Computed values

| Compound | Symmetry | Functional | Remark | Result |
|---|---|---|---|---|
| La₆Al₂GeS₁₄ | P3 | DFT-r2SCAN | signs depend on the cell's orientation | linear electrooptic coefficient r33 (electronic only) 0.31 pm/V; linear electrooptic coefficient r11 (electronic only) -0.18 pm/V; linear electrooptic coefficient r22 (electronic only) -0.15 pm/V; linear electrooptic coefficient r13 (electronic only) -0.27 pm/V; linear electrooptic coefficient r51 (electronic only) -0.28 pm/V; linear electrooptic coefficient r41 (electronic only) 0.00 pm/V |
| YNi2GaSi | P4/nmm | DFT-r2SCAN | - | superconducting gap parameter Δ 0.074 meV; λL 49 nm; coherence length in the superconducting state 960 nm; electronic heat capacity coefficient renormalised by electron-phonon coupling 9.8 mJ/(K² mol of formula units); total density of states at EF (spin up + spin down) 0.58 per eV per atom; plasma energy ħω_p 4.8 eV |
| In2Se3 | Cc | r2SCAN+rVV10 | - | average on-site force constant of In 140 N/m; average on-site force constant of Se 113 N/m |
| CuSbF7 | Imma | DFT-r2SCAN | - | cv at 298 K 0.576 J/(g K) |